Calculated properties

compound; space group; system; functional; result
TlAgSe(010) surface; Pnma; 4.6 Å film; DFT-r2SCAN; "average nearest-neighbour interatomic distance 2.721 angstrom; slab thickness d between the centres of the outermost atoms 3.637 angstrom; shortest nearest-neighbor distance 2.569 angstrom"
VNb₅N₃(010) surface; Cm; 9.1 Å film; DFT-PBE; "average nearest-neighbour interatomic distance 2.064 angstrom; slab thickness d between the centres of the outermost atoms 7.522 angstrom; shortest nearest-neighbor distance 1.991 angstrom"
berndtite (SnS₂); P3̄m1; ultrathin sheet, 2 layers; PBE+D3(BJ); "average nearest-neighbour interatomic distance 2.584 angstrom; out-of-plane distance between the outermost atoms 8.790 angstrom; mean interlayer distance 5.825 angstrom"
Al₂CuMg(001) surface; Cmcm; 10.6 Å film; DFT-PBEsol; "average nearest-neighbour interatomic distance 2.522 angstrom; slab thickness d between the centres of the outermost atoms 9.737 angstrom; shortest nearest-neighbor distance 2.463 angstrom"
AuInAsCl; Pmn21; (100) surface, 4.1 Å film; DFT-PBE; "average nearest-neighbour interatomic distance 2.516 angstrom; slab thickness d between the centres of the outermost atoms 3.425 angstrom; shortest nearest-neighbor distance 2.444 angstrom"
ZrB₂; -; (112̄0)-oriented film, about 9 Å thick, with Hf for the outermost Zr; DFT (LDA); "average nearest-neighbour interatomic distance 1.996 angstrom; out-of-plane distance between the outermost atoms 7.908 angstrom; nearest-neighbour distance from a substitution site to the rest of the slab 2.504 angstrom"
NbP(110) surface; I4₁md; 5.9 Å film; DFT-PBEsol; "average nearest-neighbour interatomic distance 2.452 angstrom; slab thickness d between the centres of the outermost atoms 4.765 angstrom; shortest nearest-neighbor distance 2.363 angstrom"
FeNaAs; -; (100)-oriented film, about 8 Å thick (on the ordered crystal's own axes), with Ga for the outermost As; DFT-PBE; "average nearest-neighbour interatomic distance 2.538 angstrom; out-of-plane distance between the outermost atoms 6.583 angstrom; nearest-neighbour distance from a substitution site to the rest of the slab 2.345 angstrom"
monoclinic TaLaO₄(001) surface; -; 7.6 Å film; DFT-PBEsol; "average nearest-neighbour interatomic distance 1.978 angstrom; slab thickness d between the centres of the outermost atoms 6.932 angstrom; shortest nearest-neighbor distance 1.840 angstrom"
NiCo₂Si₆(100) surface; Immm; 5.7 Å film; DFT-PBE; "average nearest-neighbour interatomic distance 2.307 angstrom; slab thickness d between the centres of the outermost atoms 3.832 angstrom; shortest nearest-neighbor distance 2.296 angstrom"
AgNaO(110) surface; F4̄3m; 8.1 Å film; DFT-PBE; "average nearest-neighbour interatomic distance 2.222 angstrom; slab thickness d between the centres of the outermost atoms 6.671 angstrom; shortest nearest-neighbor distance 2.130 angstrom"
B1 PbTe(110) surface; -; 4.6 Å film; DFT-PBEsol; "average nearest-neighbour interatomic distance 3.006 angstrom; slab thickness d between the centres of the outermost atoms 2.381 angstrom; shortest nearest-neighbor distance 3.006 angstrom"
AlTh₂(101) surface; I4/mcm; 9.0 Å film; DFT-r2SCAN; "average nearest-neighbour interatomic distance 3.060 angstrom; slab thickness d between the centres of the outermost atoms 7.375 angstrom; shortest nearest-neighbor distance 2.845 angstrom"
ordered Mo₀.₂₅W₀.₇₅STe; -; ultrathin sheet; DFT-r2SCAN; "average nearest-neighbour interatomic distance 2.522 angstrom; out-of-plane distance between the outermost atoms 3.362 angstrom; lattice parameter a 6.731 angstrom; average nearest-neighbor distance around W (CN = 6) 2.572 angstrom; average nearest-neighbor distance around Mo (CN = 6) 2.575 angstrom"
ordered In₀.₈Al₀.₂P₀.₆As₀.₄(112̄0) surface; R3m; 6.2 Å film; DFT (LDA); "average nearest-neighbour interatomic distance 2.483 angstrom; slab thickness d between the centres of the outermost atoms 4.811 angstrom; shortest nearest-neighbor distance 2.339 angstrom"
Al₅CuNiPt₂(112̄0) surface; P3m1; 6.1 Å film; DFT-PBEsol; "average nearest-neighbour interatomic distance 2.425 angstrom; slab thickness d between the centres of the outermost atoms 4.435 angstrom; shortest nearest-neighbor distance 2.354 angstrom"
delta′-NbN(101̄0) surface; P6₃/mmc; 12.8 Å film; DFT-PBEsol; "average nearest-neighbour interatomic distance 2.159 angstrom; slab thickness d between the centres of the outermost atoms 11.57 angstrom; shortest nearest-neighbor distance 2.117 angstrom"
Ga₂SiTe(112̄0) surface; P3m1; 8.3 Å film; DFT-PBE; "average nearest-neighbour interatomic distance 2.502 angstrom; slab thickness d between the centres of the outermost atoms 6.975 angstrom; shortest nearest-neighbor distance 2.396 angstrom"
rhombohedral SnCdO₃(112̄0) surface; -; 5.5 Å film; DFT-PBEsol; "average nearest-neighbour interatomic distance 2.052 angstrom; slab thickness d between the centres of the outermost atoms 4.620 angstrom; shortest nearest-neighbor distance 1.994 angstrom"
Al₂GaAsSb₂(112̄0) surface; P3m1; 8.6 Å film; DFT-PBE; "average nearest-neighbour interatomic distance 2.572 angstrom; slab thickness d between the centres of the outermost atoms 7.279 angstrom; shortest nearest-neighbor distance 2.448 angstrom"
hcp Lu(0001) surface; -; 5.5 Å film; DFT-PBE; "average nearest-neighbour interatomic distance 3.296 angstrom; slab thickness d between the centres of the outermost atoms 2.601 angstrom; shortest nearest-neighbor distance 3.296 angstrom"
C₇Si(112̄0) surface; P3m1; 6.6 Å film; DFT-PBEsol; "average nearest-neighbour interatomic distance 1.519 angstrom; slab thickness d between the centres of the outermost atoms 6.081 angstrom; shortest nearest-neighbor distance 1.364 angstrom"
ordered In₀.₈Al₀.₂P₀.₈As₀.₂(112̄0) surface; R3m; 8.3 Å film; DFT-PBEsol; "average nearest-neighbour interatomic distance 2.481 angstrom; slab thickness d between the centres of the outermost atoms 7.140 angstrom; shortest nearest-neighbor distance 2.326 angstrom"
ordered GaSe₀.₅S₀.₅; -; ultrathin sheet; DFT-PBE; "average nearest-neighbour interatomic distance 2.407 angstrom; out-of-plane distance between the outermost atoms 4.921 angstrom; lattice parameter a 6.458 angstrom; average nearest-neighbor distance around Se (CN = 3) 2.492 angstrom; average nearest-neighbor distance around S (CN = 3) 2.380 angstrom"